RPBE predicts that PbTiO$_2$Se (space group P4mm) (remark: doubtful) has an electron effective mass of 0.89 m_e.
r²SCAN predicts that zinc-blende InP (space group F-43m) has an electron effective mass of 0.07 m_e. In experiments on it, the electron mass is 0.077 m_e (at Γ).
PBEsol predicts that minium (trilead tetraoxide) has an electron effective mass of 0.36 m_e.
PW91 gives CaSO$_4$ (anhydrous calcium sulfate) (space group Pmn2$_1$) an electron effective mass of 0.53 m_e.
PBEsol gives ScGaN$_2$ (space group I4$_1$/amd) (remark: doubtful) an electron effective mass of 0.47 m_e.
PBE+D3(BJ) predicts that InGaAlP$_3$ (space group Cm) (-0.5% uniaxial strain along [010]) (remark: doubtful) has an electron effective mass of 0.36 m_e.
PBEsol predicts that Ba$_3$SrZr$_2$O$_8$ (space group Amm2) (+3% uniaxial strain along [001]) (remark: doubtful) has an electron effective mass of 0.52 m_e.
MS2 gives a sheet of GaS (remark: doubtful) an electron effective mass of 0.70 m_e.
PBEsol predicts that GaAl$_5$P$_6$ (space group Cm) (-2.4% uniaxial strain along [010], other dimensions held) (remark: doubtful) has an electron effective mass of 0.32 m_e.
PBE predicts that a sheet of BiAsSe$_2$Te (+1% biaxial strain in its plane) has an electron effective mass of 0.09 m_e.
r²SCAN gives monoclinic lanthanum orthotantalate (remark: doubtful) an electron effective mass of 0.98 m_e.
PBEsol gives Pb$_4$Mg$_4$S$_7$Se (space group Cm) (+1% biaxial strain in the (100) plane, other dimensions held) an electron effective mass of 0.57 m_e.
r²SCAN predicts that BeLu$_2$P$_2$S (space group P$\bar{6}$m2) has an electron effective mass of 0.57 m_e.
PBEsol gives Y$_3$GaAl$_4$O$_{12}$ (space group R3) (on the lattice of In3GaAl4O12) an electron effective mass of 0.49 m_e.
r²SCAN predicts that Sn$_9$Pb$_3$O$_{16}$ (space group C222) has an electron effective mass of 0.31 m_e.
LDA predicts that a sheet of Sb2S3 (on the lattice of Sb2Se3) has an electron effective mass of 0.16 m_e.
r²SCAN predicts that Ca2Mg4AsBi3 (space group P3m1) (remark: doubtful) has an electron effective mass of 0.11 m_e.
PBEsol predicts that CdZnSc$_4$O$_8$ (space group F$\bar{4}$3m) has an electron effective mass of 0.38 m_e.
PBEsol predicts that SnSiO4 (space group C2221) has an electron effective mass of 0.53 m_e.
PBE predicts that GeHf5N8 (space group Pm) (remark: doubtful) has an electron effective mass of 0.45 m_e.
PBE+D3 gives KBiO2 (space group R-3m) (at 5 GPa) an electron effective mass of 0.32 m_e.
r²SCAN predicts that InAl$_2$Sb$_3$ (space group P1) (+4.5% uniaxial strain along [001]) has an electron effective mass of 0.16 m_e.
GLLB-SC gives Na$_2$SrSnO$_4$ (space group P$\bar{6}$m2) an electron effective mass of 0.62 m_e.
PBE+D3(BJ) predicts that In$_2$Ga$_2$AlP$_5$ (space group R3m) has an electron effective mass of 0.10 m_e.